Calculated properties

| Formula | Case | Method | Remark | Lowest segregation energy, referenced to a substitutional site in bulk W (negative values favour segregation) [eV] |
|---|---|---|---|---|
| bcc W Σ5 (210)[001] symmetrical tilt grain boundary with Ru impurity | one solute atom per 0.90 nm² | RPBE | the same calculation in r2SCAN missed its lab check | -1.38 |